Simulation summary

DFT (r2SCAN) run on SrTa4O11 (P6_322) finished: net spin moment = 0.00 μB per atom
DFT (r2SCAN) run on NbVP (Pnma) finished: net spin moment = 0.00 μB per atom